tetragonal lithium calcium protactinium fluoride (LiCaPaF$_8$) [I$\bar{4}$, No. 82] was studied in r2SCAN meta-GGA, where its cell volume per atom equals 13.7 A^3/atom.

tetragonal RbMgBi intermetallic [P4/nmm, No. 129] was studied in DFT (PBE), where its cell volume per atom equals 37.0 A^3/atom.

Within r2SCAN+rVV10, tetragonal Fr$_2$GeTe$_5$ [I4/mcm, No. 140] (non-spin-polarized) is found to have a cell volume per atom of 40.4 A^3/atom.

Within r2SCAN meta-GGA, rhombohedral strontium nickel selenide (Sr$_2$Ni$_3$Se$_2$) [R$\bar{3}$m, No. 166] is found to have a mass per unit volume of 5.73 g/cm³, a cohesive energy of 3.98 eV atom⁻¹ and an electronic density of states at the Fermi level N(E$_F$) of 0.24 per eV per atom.

Within DFT (PBEsol), LiSnF3 [R3m] (compare: mixture) is found to have a V$_{PBEsol}$ of 13.24 A^3/atom and a PBEsol formation energy of -2.516 eV atom⁻¹.

tetragonal ZrTiBi intermetallic [I4/mmm, No. 139] was studied in r2SCAN meta-GGA, where its formation energy equals -0.36 eV atom⁻¹.

CsLiSO4 [P31c] was studied in r2SCAN0, where its formation energy equals -2.09 eV atom⁻¹.

Within r2SCANh, rhombohedral thallium strontium tantalum oxide (TlSr$_2$TaO$_6$) [R$\bar{3}$, No. 148] is found to have a formation energy of -2.67 eV atom⁻¹.

hexagonal thallium(I) orthovanadate [P6$_3$mc, No. 186] was studied in r2SCAN meta-GGA, where its mass per unit volume equals 7.25 g/cm³, its E$_{compound}$ − E$_{competing}$ phases equals 78 meV atom⁻¹ and its cohesive energy equals 4.39 eV atom⁻¹.

orthorhombic ZrBrCl [Pnma, No. 62] was studied in DFT (PBE), where its computed minimum direct band gap equals 0.59 eV.

hexagonal lithium oxide [P6$_3$mc, No. 186] was studied in DFT (PBE), where its mass per unit volume equals 1.99 g/cm³, its E$_{compound}$ − E$_{competing}$ phases equals 40 meV atom⁻¹ and its cohesive energy equals 3.91 eV atom⁻¹. In experiments on Li2O (CaF2 type, Fm-3m), the density is 2.013 g/cm³. In experiments on Li2O (Fm-3m), the cohesive energy is 278.83 kcal/mol (single crystal, atomization enthalpy at 298.15 K).

monoclinic lanthanum cobalt scandium oxide (La$_2$CoScO$_6$) [P2$_1$/c, No. 14] was studied in DFT (PBE), where its magnetic moment per atom equals 0.00 μ_B/atom.